First-principles data

## Nd2S2Te (P-3m1, no. 164)
PBE results
largest on-site spin moment: 2.902 μB